Within r2SCAN+rVV10, polar orthorhombic (Pca21) HfO2 with Mg on 3.12% of the cation sites and W on 3.12% of the cation sites (stress-free, one quasi-random Hf30MgWO64 cell, single domain, axis 1 the long one and 3 along the polarization as counted from fluorite) (remark: not checked against measurements) is found to have a piezoelectric constant d33 of -2.0 pm/V, a piezoelectric constant d31 of -3.7 pm/V, a piezoelectric constant d32 of -1.7 pm/V, a piezoelectric constant d15 of -3.1 pm/V, a piezoelectric constant d24 of 6.7 pm/V and a piezoelectric constant d33,f of a clamped film (along c) of -3.62 pm/V.
wurtzite Zn0.67Mg0.33O with Si on 2.08% of the cation sites and compensating vacancies on 2.08% of the cation sites (stress-free, one quasi-random Zn30Mg16SiO48 cell, single domain) was studied in r2SCAN (remark: the same calculation in r2SCAN+rVV10 missed its lab check), where its piezoelectric constant d33 equals 15.3 pm/V, its piezoelectric constant d31 equals -7.1 pm/V, its piezoelectric constant d15 equals -10.7 pm/V and its piezoelectric constant d33,f of a clamped film (along c) equals 7.83 pm/V.
Within r2SCAN, orthorhombic Pca2_1 HfO2:Sr (3.12% of cation sites) with compensating vacancies on 1.56% and additional uncompensated vacancies on 3.12% of the O sites (fully relaxed (zero stress), one Hf31SrO61 SQS realization, single ferroelectric domain, Voigt axes 1 ∥ long lattice vector and 3 ∥ P counted from fluorite) (remark: not checked against measurements) is found to have a piezoelectric constant d33 of -2.2 pm/V, a piezoelectric constant d31 of -3.0 pm/V, a piezoelectric constant d32 of -1.9 pm/V, a piezoelectric constant d15 of -3.4 pm/V, a piezoelectric constant d24 of 5.8 pm/V and a piezoelectric constant d33,f of a clamped film (along c) of -3.71 pm/V.